Calculated properties

At the MACE-MPA-0 (machine-learned potential) level, ZnAl2HfO6 [R3] shows a frequency of the lowest Γ-point optical mode (negative values denote imaginary frequencies) of 130.9 cm^-1.

At the r2SCAN level, Ga3AlAsP3 [Pm] shows a frequency of the lowest Γ-point optical mode (negative values denote imaginary frequencies) of 73.24 cm^-1.